Computed values

r2SCAN+rVV10 predicts that the added Al atom (originally bonded to 5 F) carrying 2 C2H5 (the surface has 2 F fewer) on α-AlF3(01-12) decorated with a single added AlF3 unit (periodic surface cell, 1.92 nm² in area) (remark: a state may be metastable) has a Bader charge of the Al atom of 2.45 e, a total Bader charge of the ligands of -1.47 e, an outward displacement of the Al atom of 0.65 Å, a length of the Al atom's shortest bond to the surface of 1.81 Å and a number of the Al atom's remaining bonds to the surface of 2.
optB88-vdW//rev-vdW-DF2 predicts that CH3_ad → CH2_ad + H_ad on Al-terminated γ-TiAl (110) (remark: not checked against measurements) has a reaction energy (each species adsorbed separately) of -0.56 eV.
RPBE + defect scattering theory gives the Cl interstitial in OsSi (space group Pm-3m) (remark: not checked against measurements; may not be converged with the cell's size; spin-orbit coupling would change it) a residual resistivity in the dilute limit of 17.6 μΩ cm per at.%.
transition-state theory on ωB97M-V//r2SCAN+rVV10 predicts that the reaction HfCl4 → HfCl3* + Cl* at a full inhibitor layer of methanesulfonic acid (bound by MeSO3H + OH* → CH3SO3* + H2O; 4.2 per nm²), less one molecule per cell, on amorphous HfO2 with 6.7 OH per nm² (1.19 nm² cell, gas at 10 Pa) (remark: not checked against measurements; one patch of a glass that a learned potential made; other bonds change too; the product can fall back, so it assumes a further step that takes 1 s; the reference layer relaxed to a lower form; with estimated vibrations) has a log10 of the net rate per site in s⁻¹, ignoring competing reactions (150 °C) of -8.0, a log10 of the net rate per site in s⁻¹, ignoring competing reactions (250 °C) of -7.0 and a log10 of the net rate per site in s⁻¹, ignoring competing reactions (350 °C) of -7.9.
HSE06 (relaxed in HSE06) + transition-state theory with r2SCAN prefactors predicts that O-vacancy defect in a-In-Ga-Zn-O of metal composition In:Ga:Zn = 10:1:1 (atomic) (independent structural model 7 with 177 atoms) (remark: a learned potential made the glass; not checked against measurements; the highest saddle's energy is only estimated; corrected for the glass's own relaxation) has a log10 of the defect's diffusivity in cm²/s (at 300 °C, Fermi level at the conduction band minimum, with trapping at charge 0) of -12.1 and a log10 of the defect's diffusivity in cm²/s (at 400 °C, Fermi level at the conduction band minimum, with trapping at charge 0) of -10.6.
BEEF-vdW on rev-vdW-DF2 geometries gives an ordered monolayer of the phosphonic acid C12H11O3P (R-PO(OH)2 → RPO3H* + ½ H2, R = biphenyl-4-yl) on pristine W(110) (2-molecule cell, 4.04 molecules/nm²) (remark: not checked against measurements) a reaction energy per molecule (from the uncoated surface and the gas, negative if favourable) of -2.76 eV and a work function of the uncoated surface of 5.07 eV.
r2SCAN ΔSCF on r2SCAN+rVV10 geometries predicts that an O atom (bonded to 2 O) of intact adsorbed O3 on amorphous InGaZnO4 with 6.9 OH per nm² (coverage 0.86 per nm²) (remark: not checked against measurements; one small patch, and a learned potential made the glass; the surface is metastable, as it has a lower form; a bond of the surface opens; less sure, as electrons probably drifted into a level that the hole pulls down) has a core-level O 1s binding-energy shift (relative to O bonded to 2 O in gaseous O3) of -7.63 eV and a final-state (screening) part of the O 1s shift (relative to O bonded to 2 O in gaseous O3) of -2.75 eV.
transition-state theory on r2SCAN+rVV10 gives the reaction SiH4(g) → SiH3* + H* (dissociative adsorption) at the two atoms of one dimer (bare Si and bare Si) on clean Si(001)-2×1, with one P atom just under the site (2.36 nm² cell) (remark: this method missed its lab check on barriers) a log10 of the rate of crossing the barrier in s⁻¹ (from the gas at 1 Torr, per free site, 400 °C) of 3.2, a log10 of the rate of crossing the barrier in s⁻¹ (from the gas at 1 Torr, per free site, 600 °C) of 3.2, a log10 of the rate of crossing the barrier in s⁻¹ (from the gas at 1 Torr, per free site, 800 °C) of 3.2, a log10 of the rate of crossing the barrier in s⁻¹ (from the gas at 1 Torr, per free site, 1000 °C) of 3.2, a log10 of the rate constant of crossing the barrier in s⁻¹ (from the adsorbed state, 400 °C) of 10.2 and a log10 of the rate constant of crossing the barrier in s⁻¹ (from the adsorbed state, 600 °C) of 10.6.
r2SCAN+rVV10//rev-vdW-DF2 gives the reaction AlH3Cl* → AlH3* + Cl* on Al/Ni-terminated NiAl(110) (remark: the same calculation in rev-vdW-DF2 missed its lab check; no saddle was found on the path; the top lies below the separated reactants or products) an energy of the proposed path's top above the adsorbed reactant of 0.55 eV.
scalar-relativistic r2SCAN predicts that a free pair of neutral hydrogen and vanadium atoms (for the lowest state found, signed by the polarity of the vanadium end) has a dipole moment (1.2 Å apart) of 1.41 D and a dipole moment (1.3 Å apart) of 1.56 D.
PBE0-D3(BJ)//ωB97X-D3(BJ) gives the gas-phase DEA channel TaCl5(PH3) + e⁻ → TaCl5⁻ + PH3 (remark: not checked against measurements) a thermochemical threshold energy at 0 K of -1.81 eV.
r²SCAN gives the H interstitial in RhSi (space group Pnma) a relaxation volume (192-site supercell) of 2.9 Å³, a distance from the defect atom to the nearest Rh atom of 1.79 Å and a Bader charge of the H defect atom of -0.10 e.
rev-vdW-DF2 gives SiH3OH(ads) → SiH3(ads) + OH(ads) on Mo(110) (remark: not checked against measurements) a reaction energy (each species adsorbed separately) of -0.30 eV.
PBEsol + Boltzmann transport with a constant mean free path predicts that SrPdGa3 (space group Cmcm) (structure optimized with r2SCAN, axes chosen so that b > a > c) (remark: the same calculation in r2SCAN missed its lab check; a component's sign depends on the scattering that is assumed) has an ordinary weak-field Hall coefficient at 295 K (negative if electron-like) (field along a) of 0.168 ×10⁻¹⁰ m³/C, an ordinary weak-field Hall coefficient at 295 K (negative if electron-like) (field along b) of -0.814 ×10⁻¹⁰ m³/C, an ordinary weak-field Hall coefficient at 295 K (negative if electron-like) (field along c) of -4.11 ×10⁻¹⁰ m³/C and an ordinary weak-field Hall coefficient at 295 K (negative if electron-like) (averaged over directions) of -1.58 ×10⁻¹⁰ m³/C.
HSE06-D3(BJ)//r2SCAN+rVV10 with a CCSD(T) cluster correction predicts that the etch step (*Si)3SiH + H(g) → (*Si)2SiH2 + *Si• (H• breaking the Si-Si back bond) on Si(111), with one H on each top Si atom (1.15 nm² cell) (remark: not checked against measurements) has a reaction energy (from the separated reactants to the product) of -0.71 eV.
GGA-PBEsol gives the band of the O-H stretch of hydrogen-bonded OH bonded to Si (the 3rd highest in wavenumber of 3 such; one mode per cell) at the reacting site before the step O-H* + O-Hf(C5H5)(NMe2)2* → (O)2Hf(C5H5)(NMe2)* + HNMe2 (earlier: HfCp(NMe2)3 binds at O-H and loses NMe2 as HNMe2) on amorphous SiO2 surface model (OH coverage = 4.1 nm⁻²) (computational cell 1.5 nm² in area) (remark: not checked against measurements; one small patch, and a learned potential made the glass; rough, from few k-points) an infrared intensity (per cell, summed over both in-plane directions) of 1800 km/mol.